DFT results

compound	symmetry	case	functional	remark	result	experimental value
WGeSi	I4mm, No. 107	(1 1 0) surface, 11.5 Å thin film	vdW-DF	doubtful	D(E) averaged from about 0.2 eV below to about 0.2 eV above E_F 0.569 states/eV per atom	-
CuPt-ordered GaP0.5As0.5	-	(11-20) surface, 6.0 Å thin film	PBE0@PBE	-	ionization potential (IP) 5.93 eV	-
MnNiTe2	P-3m1, No. 164	(10-10) surface, 10.4 Å thin film	MACE-MPA-0 (machine-learned potential)	-	γ_surf 0.23 J/m²	-
In3AlGa2S3Se3	-	two-dimensional (2D) nanosheet	DFT-r2SCAN	-	mean nearest-neighbor separation 2.484 angstrom; separation of the outermost nuclei along the surface normal 4.978 angstrom; lattice parameter a 6.614 angstrom; mean bond length at the Ga site for 4-fold coordination 2.530 angstrom; mean bond length at the Al site for 4-fold coordination 2.500 angstrom	-
Nb3VO8	Immm, No. 71	-	SevenNet-0 (machine-learned potential)	-	polycrystalline shear modulus in the Voigt-Reuss-Hill approximation 53.42 GPa; Young's modulus (Voigt–Reuss–Hill average) 144.9 GPa; maximum zone-centre vibrational frequency of the computational cell 598.5 cm^-1; ν_H 0.356; polycrystalline longitudinal sound velocity 6.786 km/s; shear sound speed (polycrystalline) 3.205 km/s	-
SiGe	Pm	-	HSE06@PBE	-	computed largest energy gap near the Fermi level 0.875 eV; computed occupied-unoccupied gap 0.875 eV	Si0.5Ge0.5 (alloy, amorphous): optical gap 1.43 eV (film, hydrogenated a-Si,Ge:H, about 50 at.% Ge, magnetron sputtered, Tauc plot)
3C-SiC	-	Al_Si defect, site fraction 1/27	DFT-PBE	doubtful: it includes the strain energy of another functional's geometry	substitutional energy 1.68 eV	-
MgCd3Pb2O8	R-3m, No. 166	-	DFT (LDA)	-	density 7.903 g cm⁻³; mean nearest-neighbor separation 2.115 angstrom; lattice parameter a 6.395 angstrom; lattice constant c 16.09 angstrom; mean bond length at the Cd site for 6-fold coordination 2.258 angstrom; mean bond length at the Mg site for 6-fold coordination 2.118 angstrom	-
LiNa2CuSe2	P-6m2, No. 187	Cl_Se defect (next to 3 Li), doped with 12.5% chlorine	PBE+D3(BJ)	doubtful	net spin magnetisation per cell 0.000 μ_B; largest atomic spin magnetic moment 0.000 μ_B	-
HfTiSi4	Amm2	(010) surface, 3.6 Å film	DFT-PBEsol	-	workfunction 4.58 eV	-
Sc2Al	P6_3/mmc, No. 194	-	DFT-PBE	-	D(E) averaged from about 0.2 eV below to about 0.2 eV above E_F 1.247 states/eV per atom	-
Zr3Ge3N8	R-3m, No. 166	V_Zr× defect (4-fold site), pure-element reservoirs, 28-atom supercell	optB88-vdW	doubtful: it includes the strain energy of another functional's geometry	ΔE_f 10.79 eV	-
CuPt-ordered In0.5Al0.5P	-	(11-20) surface, 4.0 Å thin film	HSE06@PBE	-	ionization potential (IP) 6.17 eV	-
ordered Zr0.5Ti0.5O2	C2, No. 5	(1 0 0) surface, 4.9 Å thin film	DFT-PBE	-	electron affinity χ 4.12 eV	-
Sc5InN6	C2/m	-	DFT-r2SCAN	-	lattice parameter a 10.15 angstrom; unit cell dimension b 4.535 angstrom; lattice constant c 6.420 angstrom; density 5.020 g cm⁻³; mean nearest-neighbor separation 2.235 angstrom; β (conventional cell) 108.5 degrees	-
GeSi3C3Sn	P3m1, No. 156	(11-20) surface, 5.0 Å thin film	DFT-r2SCAN	-	workfunction 4.69 eV	-
InCo	Pm-3m, No. 221	(1 1 0) surface, 13.0 Å thin film	DFT-PBEsol	-	mean nearest-neighbor separation 2.625 angstrom; height difference between the highest and lowest nuclei in the film 11.27 angstrom; minimum atomic pair distance r_min 2.548 angstrom	-
ordered MoS1.5Se0.5	P-3m1, No. 164	I_Se defect, site fraction 1/6	PBE+D3(BJ)	doubtful	net spin magnetisation per cell 0.278 μ_B; largest atomic spin magnetic moment 0.056 μ_B	-
Sr2FeH6	Fm-3m, No. 225	(1 1 1) surface, 4.3 Å thin film	DFT-PBE	doubtful	electron affinity χ 1.24 eV	-
Ge2As2Te5	P-3m1, No. 164	Bi_Te defect (next to 6 Ge), doped with 20% bismuth	rev-vdW-DF2	-	lattice parameter a 4.112 angstrom; avg. dopant–NN distance (6 neighbors) 2.979 angstrom; relative change in mean atomic volume -1.440 %	-
TiFe	Pm-3m, No. 221	-	DFT-r2SCAN	-	D(E) averaged from about 0.4 eV below to about 0.4 eV above E_F 0.258 states/eV per atom	-
CrB-type CaSi	-	(0 0 1) surface, 7.7 Å thin film	DFT-PBEsol	-	workfunction 3.48 eV	-
V2CO2	-	Fe_V defect in a sheet, site fraction 1/8	DFT-r2SCAN	-	D(E) averaged from about 0.4 eV below to about 0.4 eV above E_F 0.480 states/eV per atom; spin polarisation of the electronic states near the Fermi level 39.51 %; net spin magnetisation per cell 7.88 μ_B; largest atomic spin magnetic moment 3.179 μ_B	-
Sr3P4	Fdd2, No. 43	(0 1 0) surface, 12.9 Å thin film	MACE-MPA-0 (machine-learned potential)	-	γ_surf 0.60 J/m²	-